Computed values

compound & symmetry & system & theory & remark & surface energy [J/m²] \\
\hline
silver indium sulfide & Pmn2$_{1}$, no. 31 & (100)-oriented surface, 4.1-Å-thick slab & r2SCAN meta-GGA & - & 0.29 \\
Be2Zn3Se5 & R3m & (11-20) surface, 7.7 Å film & HSE06 hybrid DFT & - & 0.32 \\
Au$_{2}$Ca$_{7}$Pd$_{2}$ & Imm2, no. 44 & (010)-oriented surface, 15.2-Å-thick slab & DFT (PBEsol) & - & 0.78 \\
Ag$_{4}$Sc & I4/m, no. 87 & (110)-oriented surface, 9.2-Å-thick slab & AM05 & doubtful: it includes the strain energy of another functional's geometry & 1.48 \\